At the r²SCAN level, CaLa2TiO6 [P2_1/c] (at 300 K) shows a 50% quantile of the κ_L-weighted phonon frequency distribution of 51 1/cm and a 90% quantile of the κ_L-weighted phonon frequency distribution of 202 1/cm.

According to r²SCAN, Zr3Al4C6 [R-3m] (at 300 K) has a cubic anharmonicity of the forces at classical thermal amplitudes as a percentage of the harmonic term of 12, a percentage share of four-phonon interactions in the scattering of heat-conducting phonons of 3 and a wave-like tunneling share of κ_L in percent of 1.

At the r²SCAN level, gamma-triphosphorus pentanitride [Imm2] (remark: without LO-TO splitting) shows a highest-frequency Γ mode without LO–TO splitting of 1194 1/cm.

As measured, B4C (R-3m) has a thermal conductivity of 28.8 W/(m K) (ceramic, 298 K). At the r²SCAN level, rhombohedral B4C [R-3m] (at 300 K) shows a lattice thermal conductivity κ_L of 170 W/m-K, a lattice thermal conductivity without isotope scattering of 200 W/m-K, a lattice thermal conductivity of a polycrystal with 100 nm grains of 48 W/m-K, a lattice contribution to the thermal diffusivity of 74 mm²/s, a C_V per unit volume of 2.33 MJ/(m³ K) and a heat-capacity-weighted anharmonic phonon linewidth as a percentage of frequency of 0.13.

At the r²SCAN level, PtTiO4 [I4_1md] (at 600 K) shows a κ_lat (a axis) of 6.4 W/m-K, a lattice thermal conductivity along the b axis of 6.4 W/m-K and a κ_ph ∥ c of 7.0 W/m-K.

According to HSE06, the P 2p3/2 core level of K2P3 [Fddd] has a core-level-to-VBM binding energy difference of 128.95 eV.

At the r²SCAN+U and PBEsol+U level, lacunar spinel GeV4S8 shows a maximum TSM electromechanical coupling k² of 0.5 %, a maximum e_31,f of 0.22 C/m² and a highest piezoelectric harvester figure of merit of 0.4 GPa.

At the r²SCAN+rVV10 level, BaSe2 [C2/c] shows a formation energy per atom of -1.6 eV per atom.